Simulation summary

Cd5Hg5Te2S8 [No. 81]
functional: HSE06
calculated least direct gap: 0.94 eV

ZnBi2O4 [No. 14]
functional: HSE06
calculated least direct gap: 3.80 eV

Ga2LiNaTe4 [No. 82]
functional: HSE06
calculated least direct gap: 2.49 eV
calculated band gap with spin-orbit coupling: 2.23 eV

Zn4Se3Cl2 [No. 31]
functional: HSE06
calculated least direct gap: 2.76 eV

TiO2 (titanium(IV) oxide) [No. 63]
functional: r2SCAN
calculated least direct gap: 2.96 eV
observed: TiO2 (anatase, I41/amd): smallest direct gap 3.5 eV

GdLi2SiN3 [No. 12]
functional: HSE06
calculated least direct gap: 3.35 eV
calculated band gap with spin-orbit coupling: 3.13 eV

Sr3Ba3Li8Si4N12 [No. 3]
functional: r²SCAN+rVV10
calculated least direct gap: 2.27 eV

Zn9O9HF [No. 8]
functional: HSE06+D3
calculated least direct gap: 2.56 eV
density: 5.42 g/cm³
energy above competing phases: 48 meV/atom

GaScLa2O6 [No. 14]
functional: HSE06
calculated least direct gap: 6.15 eV
calculated band gap with spin-orbit coupling: 6.15 eV

BaCuSF (barium copper sulfide fluoride) [No. 129]
functional: HSE06
calculated least direct gap: 2.76 eV
calculated band gap with spin-orbit coupling: 2.76 eV
observed: band gap 3.2 eV (298 K, bulk sample, undoped), band gap 3.2 eV (P4/nmm, 298 K, bulk, undoped)

rutile hafnium(IV) oxide [No. 136]
functional: HSE06
calculated least direct gap: 5.63 eV
calculated band gap with spin-orbit coupling: 5.63 eV
observed: HfO2 (monoclinic, P21/c): band gap 6.0 eV (approximate); HfO2 (phase not stated): smallest direct gap 5.9 eV

SnGa2GeTe2 [No. 160]
functional: HSE06
calculated least direct gap: 0.69 eV
calculated band gap with spin-orbit coupling: 0.58 eV

AlGa2InAs4 [No. 31]
functional: HSE06
calculated least direct gap: 1.42 eV
calculated band gap with spin-orbit coupling: 1.31 eV

SnMgS2 [No. 62]
functional: HSE06+D3
calculated least direct gap: 2.70 eV
calculated band gap with spin-orbit coupling: 2.56 eV
density: 3.82 g/cm³
energy above competing phases: 101 meV/atom

Li4Ba3Cu2Ge2SiS12 [C2]
functional: HSE06
calculated least direct gap: 3.22 eV

alpha-VBiPbO5
functional: HSE06
calculated least direct gap: 3.89 eV

ScVO3 [Ibca]
functional: HSE06
calculated least direct gap: 2.53 eV

BeCdTe2 [No. 122]
functional: HSE06
calculated least direct gap: 2.66 eV
calculated band gap with spin-orbit coupling: 2.37 eV

AlCaLiP2 [No. 10]
functional: HSE06
calculated least direct gap: 1.62 eV

Na2AuAs [Cmcm]
functional: r²SCANh
calculated least direct gap: 0.97 eV
calculated band gap with spin-orbit coupling: 0.85 eV
density: 5.89 g/cm³
energy above competing phases: -76 meV/atom

KYMgSeS2 [R3m]
functional: r2SCAN
calculated least direct gap: 3.37 eV
calculated band gap with spin-orbit coupling: 2.71 eV

Be3CdSe4 [No. 31]
functional: HSE06
calculated least direct gap: 3.59 eV

zinc-blende magnesium telluride
functional: HSE06
calculated least direct gap: 3.33 eV
observed: band gap 3.4 eV (zincblende, direct, low temperature)

K2Na2Bi2Si2O13C2 [No. 5]
functional: r²SCANh
calculated least direct gap: 4.88 eV
density: 4.39 g/cm³
energy above competing phases: 33 meV/atom